formula	space group	system	method	density of states within about 0.4 eV of the Fermi energy [states/eV per atom]
Cr2Ta2C3	P-1	Zr substituting for Ta, 1 in 10	PBEsol	0.493
tetragonal Zr2Ir3PtSi4	P-4m2	-	mBEEF	0.377